Simulation summary

## Pb2VO8Se2Cl (space group P2_1, monoclinic)
PBE results
theoretical band-gap energy: 1.61 eV
observed: Pb2VO8Se2Cl (monoclinic): band gap 2.41 eV